Al₄CuRh (I422), substitutional manganese on the copper site (Mn_{Cu}), 1-in-4 replacement
functional: GGA-PBEsol
lattice parameter along the a axis: 5.969 Å
unit-cell parameter c: 5.040 Å
average distance from the dopant site to its 10 nearest neighbors: 2.520 Å
relative change in volume per atom: 0.486 %

HfZnNa₂O₄ (010) (C2/m), 7.8 Å slab
functional: SevenNet-l3i5 (machine-learned potential)
γ_surf: 1.37 J/m²